a-InGaZnO₄ at a low density of 4.75 g/cm³, Zn atom (neighbours O at 1.88, 1.89, 1.96 and 2.26 Å; nearest metal Ga at 2.83 Å; 3.77 Å from the defect) at interstitial H (charge +1; as a hydroxyl; nearest metals Ga at 2.2 Å, Zn at 2.3 Å, Zn at 2.4 Å, In at 3.1 Å and Ga at 3.1 Å)
functional: r2SCAN ΔSCF
remark: not checked against measurements; a learned potential made the glass; includes a lasting rearrangement of the glass; without the cell's charged background, about 0.2 eV higher per unit of positive charge
core-electron binding energy shift ΔCEBE of Zn 2p from the Zn mean in the defect-free film: 0.40 eV

a-In–Ga–Zn–O with cation ratio In:Ga:Zn = 5:1:3, Zn atom (neighbours O at 1.92, 1.95 and 1.98 Å; H at 1.74 Å; nearest metal In at 3.21 Å; 1.74 Å from the defect) at an O vacancy holding two H (charge 0; as two H on metals; the missing O was bonded to 3 In and 1 Zn; nearest metals In at 2.0 Å, In at 2.5 Å, Zn at 2.5 Å, In at 2.7 Å and In at 2.8 Å)
functional: HSE06 ΔSCF on r2SCAN geometries
remark: not checked against measurements; a learned potential made the glass; includes a lasting rearrangement of the glass
core-electron binding energy shift ΔCEBE of Zn 2p from the Zn mean in the defect-free film: -0.03 eV

a-SiO₂ on a-InGaZnO₄, Zn atom (bonded to 1 H at 1.90 Å and 3 O at 1.91 to 1.99 Å; bonded to the added H; 1.1 Å into the amorphous InGaZnO4 from the interface) at an O vacancy with added H (charge +1; 0.4 Å into the amorphous SiO2 from the interface) in a stack
functional: PBEsol ΔSCF on HSE06 geometries
remark: atoms' shifts narrowly missed their lab check; one small model of the interface
Zn 2p core-level shift (CLS) referenced to the same atom in the defect-free cell: 0.66 eV
Zn 2p initial-state shift referenced to the same atom without the defect: 0.77 eV
final-state (screening) contribution to the Zn 2p binding energy shift relative to the same atom in the defect-free structure: -0.11 eV

amorphous In-Zn oxide (In:Zn = 2:1), nearest metal to an H on metal at interstitial H (charge -1)
functional: r2SCAN ΔSCF
remark: not checked against measurements; a learned potential made the glass; without the cell's charged background, about 0.2 eV higher per unit of positive charge; most sites probably have a lower form
mean shift in Zn 2p core-electron binding energy (ΔCEBE) across 4 sites where the atom is zinc, measured from that element's average in the defect-free film: -0.05 eV
Zn 2p CLS (min. of 4 Zn sites, site BE minus average Zn BE in the defect-free film): -0.29 eV
ΔBE(Zn 2p) relative to the Zn mean in the defect-free film (max of 4 Zn sites): 0.16 eV